DFT results

Within PBEsol, Cd2HgSeTe2 (space group Cm) is found to have a formation energy per atom of -0.34 eV per atom.
monoclinic K2Cd2SSe2 (space group C2/m) was studied in PBEsol, where its formation energy per atom equals -0.86 eV per atom.
Within PBEsol, monoclinic Mg3YScCo2 (space group C2/m) is found to have a formation energy per atom of -0.14 eV per atom.
tetragonal WPt5Zn4 (space group P4/mmm) was studied in PET-OMat-S (machine-learned potential), where its formation energy per atom equals -0.49 eV per atom.